DFT results

We ran r2SCAN+rVV10 shifted to the HSE06 gap on CsPbYI6 (space group P312) and found that its zero-frequency electronic refractive index is 2.01, its high-frequency relative permittivity is 4.03, its n(589 nm) is 2.11, its optical anisotropy Δn in the long-wavelength limit is 0.040, its birefringence at 589 nm is 0.058 and its Abbe number is 14.
We ran r2SCAN+rVV10 shifted to the HSE06 gap on PPuS4 (space group P-1) and found that its zero-frequency electronic refractive index is 2.25, its high-frequency relative permittivity is 5.05, its n(589 nm) is 2.34, its optical anisotropy Δn in the long-wavelength limit is 0.169, its birefringence at 589 nm is 0.210 and its direct absorption onset at α = 1 μm⁻¹ is 2.73 eV.
When CoPdZr6 (space group I4/mmm) is calculated with r2SCAN, the absorption cross section per particle volume (C_abs/V) for a small sphere immersed in water, 400 to 700 nm is 15 μm²/μm³ and the absorption cross section per particle volume (C_abs/V) for a small sphere immersed in water, 700 to 1350 nm is 3.9 μm²/μm³.
We ran HSE06 on CrF2I2 (space group Cmmm) and found that its highest Cr on-site moment magnitude within atom-centered spheres is 2.54 μ_B.
When As4CdIn4S (space group R3m) is calculated with r2SCAN+rVV10, the average Bader volume of Cd is 22.5 Å3, the average Bader volume of In is 23.0 Å3, the average Bader volume of As is 32.6 Å3 and the average Bader volume of S is 30.8 Å3.
When AsCuSe2 (space group Cm) is calculated with r2SCAN+rVV10, the plasma energy is 0.86 eV, the vF,rms is 2.70 ×10⁵ m/s, the ρ0 × λ is 197 ×10⁻¹⁶ Ω m², the lowest plasma frequency ωp is 0.40 eV, the Drude plasma energy (maximum over directions) is 1.12 eV and the product of resistivity and electron mean free path along the most favourable axis is 117 ×10⁻¹⁶ Ω m².
When AuPt2Y2 (space group P4/mbm) is calculated with r2SCAN, the heat of formation is -1.2 eV/atom.
We ran r2SCAN on Mg2Zn (space group P6222) and found that its mean net atomic charge of Mg from Bader analysis is 1.27 e and its mean net atomic charge of Zn from Bader analysis is -2.54 e.
When CuMn5S8 (space group F-43m) is calculated with r2SCAN, the normalized volume derivative of the magnetic moment, (V/M)(dM/dV) is 0.64 and the B is 77.4 GPa.
We ran r2SCAN on BaS3V (space group Pnma) and found that its mean net atomic charge of Ba from Bader analysis is 1.55 e, its mean net atomic charge of V from Bader analysis is 1.57 e and its mean net atomic charge of S from Bader analysis is -1.04 e.
When Cu2Mg5Sr (space group Immm) is calculated with r2SCAN, the C11 is 53.5 GPa, the C12 is 32.5 GPa, the C13 is 33.9 GPa, the C22 is 76.5 GPa, the C23 is 25.0 GPa and the C33 is 61.6 GPa.
We ran r2SCAN on Li5O5Ta (space group C2/m) and found that its B/G is 1.47, its compressional wave velocity is 6.76 km s⁻¹, its transverse acoustic velocity is 4.04 km s⁻¹, its average sound speed v_avg is 4.47 km s⁻¹, its Debye temperature is 624 K and its minimum lattice thermal conductivity is 1.8 W m-1 K-1.
We ran r2SCAN on Co2Hf8Pt (space group C2/m) and found that its imaginary part of the dielectric constant due to interband transitions at 3 eV is 17 and its imaginary part of the dielectric constant due to interband transitions at 5 eV is 9.7.
When C8H8O3 (space group Cc) is calculated with r2SCAN+rVV10, the mean net atomic charge of C from Bader analysis is 0.31 e, the mean net atomic charge of H from Bader analysis is 0.15 e and the mean net atomic charge of O from Bader analysis is -1.21 e.
When SrPO3F (space group P21/c) is calculated with r2SCAN, the energy above the convex hull is 0.0 meV/atom, the atomization energy per atom is 5.54 eV/atom and the ρ is 3.77 g/cm³.
When Ce2Cu2Mg (space group P4/mbm) is calculated with r2SCAN, the magnetic moment is 0.0 μB/atom.
We ran r2SCAN+rVV10 on Br3ClOs (space group Cc) and found that its density of states effective mass for electrons is 9.2 m_0, its conduction-band effective DOS at 300 K is 7e+20 cm^-3, its gap to the next-higher conduction band in the same spin channel is 0.08 eV, its hole effective mass mh* is 4.8 m_0, its density of states effective mass of holes is 4.8 m_0 and its Nv at 300 K is 2.7e+20 cm^-3.
We ran r2SCAN on AuF4Rb2 (space group P4/mmm) and found that its Rb 4p electron count per atom (filled states) is 6.0, its Rb 4p-band center vs. VBM (occupied states) is -9.60 eV, its Au 5d electron count per atom (filled states) is 9.1, its Au 5d-band center vs. VBM (occupied states) is -3.44 eV, its F 2p electron count per atom (filled states) is 5.7 and its F 2p-band center vs. VBM (occupied states) is -3.82 eV.
When YNi4Zn8 (space group I4/mmm) is calculated with r2SCAN, the mean net atomic charge of Y from Bader analysis is 1.70 e, the mean net atomic charge of Ni from Bader analysis is -0.44 e and the mean net atomic charge of Zn from Bader analysis is 0.01 e.
We ran r2SCAN on LaNi9Si2 (space group I41/amd) and found that its average Bader volume of La is 18.8 Å3, its average Bader volume of Ni is 11.9 Å3 and its average Bader volume of Si is 11.0 Å3.
When NbV5Rh2 (space group P-4m2) is calculated with r2SCAN, the shortest V–V bond length is 2.38 Å, the closest Nb–V contact distance is 2.42 Å and the closest V–Rh contact distance is 2.67 Å.
When CsTe4Yb (space group P4/nbm) is calculated with r2SCAN+rVV10, the centre of gravity of the occupied Te 5s states with respect to the Fermi energy is -10.82 eV, the Te 5p electron count per atom (filled states) is 4.3 and the centre of gravity of the occupied Te 5p states with respect to the Fermi energy is -2.32 eV.
When LiPr4Ge4 (space group Pnma) is calculated with r2SCAN, the average Bader volume of Li is 4.2 Å3, the average Bader volume of Pr is 23.7 Å3 and the average Bader volume of Ge is 33.3 Å3.
We ran HSE06 on AuO2Pd (space group P63/mmc) and found that its computed band-gap energy is 0.0 eV.